Simulation summary

1. BiSbNb2O8 [No. 8], 1/1 superlattice: r2SCAN mean distance from Bi to its 7 nearest neighbours 2.479 Å, mean distance from Sb to its 7 nearest neighbours 2.414 Å